Computed values

SnLiAs (P3m1) / r2SCAN+rVV10 / calculated density 4.665 g/cm^3 / unit-cell edge length a 3.936 Å / unit cell dimension c 5.321 Å / average As-site bond length (6 nearest neighbors) 2.690 Å